First-principles data

Within HSE06+D3, chalcopyrite ZGP is found to have a total magnetic moment per atom of 0.00 Bohr magnetons per atom.

The (0001) surface of MgH2 (P-3m1) was studied in r2SCAN+rVV10, where its IP equals 6.87 eV.